Simulation summary

Q: What does DFT-PBEsol give for Mg3ZnSi4O12 [C2] (remark: doubtful)?
A: The mh* (harmonic average over directions) is 4.016 m_e.

Task: estimate the DFT (LDA) result for Cs2Zn2B2AsP3O16 [P1, #1] (remark: doubtful).
Answer: mh* (harmonic average over directions) 5.657 m_e

Q: What does DFT (LDA) give for Mg3ZnGe4O12 [C2, #5]?
A: The mh* (harmonic average over directions) is 1.957 m_e.

Task: estimate the DFT-PBEsol result for LaYNb2O8 [P2, #3].
Answer: mh* (harmonic average over directions) 1.855 m_e